Computed values

Calculations on RbAgS (space group P-6m2, hexagonal) with GGA-PBEsol (remark: without LO-TO splitting) yield an ω_max(Γ) of 209 1/cm.
With PET-OMAD-S (machine-learned potential), we obtain for Ag2ZnSiSTe3 (space group Cm, monoclinic) a wavenumber of the lowest-lying optical phonon at the Brillouin zone centre (negative if imaginary) of 32.73 1/cm.
With GGA-PBEsol, we obtain for BaZrWO6 (space group P312) a theoretical bandgap of 3.42 eV.
Calculations on LaCuAl (space group P-62m, hexagonal) with SevenNet-0 (machine-learned potential) yield a Voigt–Reuss–Hill shear modulus of 16.94 GPa, a VRH-averaged elastic modulus E of 46.72 GPa, an elastic constant C11 of 79.67 GPa, an elastic constant C12 of 47.74 GPa, an elastic constant C13 of 59.27 GPa and an elastic constant C33 of 95.91 GPa.
With HSE, we obtain for MgCdZn2S4 (space group Cm) (+2.4% biaxial strain in the (001) plane) a theoretical min. direct gap of 2.963 eV.
Calculations on In4P3As (space group P3m1) with PET-MAD-S 1.6 (machine-learned potential) yield a formation energy per atom of -0.37 eV/atom.
With BEEF-vdW, we obtain for YCo2Ge2 (space group I4/mmm) (-1.5% biaxial strain in the (001) plane) a theoretical bandgap of 0.00 eV.
Calculations on SrIn2Ag3 (space group P6/mmm, hexagonal) with r²SCAN yield a ρ of 7.555 g/cc, an average distance from each atom to its closest neighbor of 2.960 Å, a lattice parameter along the a axis of 5.959 Å, a c-axis length of 4.581 Å and a ⟨dNN⟩ (In site, 6-fold coordination) of 2.864 Å.
With SevenNet-l3i5 (machine-learned potential), we obtain for CoAgTe4 (space group P2/m, monoclinic) (under 0.5 GPa pressure) an atomic volume of 25.3 Å^3/atom.
Calculations on NbVMo2 (space group P4/mmm, tetragonal) with GGA-PBEsol yield a wavenumber of the lowest-lying optical phonon at the Brillouin zone centre (negative if imaginary) of 192.8 1/cm, a phonon-induced electrical resistivity parallel to the basal plane at 300 K of 4.865 μΩ-cm, a c-axis ρe-ph at 300 K of 4.902 μΩ-cm, a λep of 0.294 and an electron mean free path λ (300 K) of 13.44 nm.
With N12, we obtain for AgMgBi (space group C2/m) a DOS within ~0.2 eV of EF of 0.236 states/eV per atom.
With optB88-vdW, we obtain for YZrGe (space group P4/nmm, tetragonal) a DOS within ~0.2 eV of EF of 0.856 states/eV per atom.
With HSE06+D3(BJ), we obtain for ReMo2S4SeTe (space group Cm, monoclinic) a DOS within ~0.4 eV of EF of 0.397 states/eV per atom.
Calculations on SrWF6 (space group P312) with GGA-PBEsol yield a wavenumber of the lowest-lying optical phonon at the Brillouin zone centre (negative if imaginary) of 52.36 1/cm.
Calculations on Sc2Ti2BiSb (space group I4mm, tetragonal) with r²SCAN yield a wavenumber of the lowest-lying optical phonon at the Brillouin zone centre (negative if imaginary) of 82.08 1/cm.
Calculations on SiPtO4 (space group P2/m) with r2SCAN-L yield an atomic volume of 9.5 Å^3/atom.